DFT results

Formula  Space group  System  Method  Nearest-neighbor Cu-O distance (charge state -3) [Å]  Displacement of Cu from the lattice site in charge state -3 [Å]
HfZrO₄ (HZO)  P1̄, #2  Cu_Zr defect, alloy with an ordered atomic arrangement  DD-RSH-CAM  2.05  0.33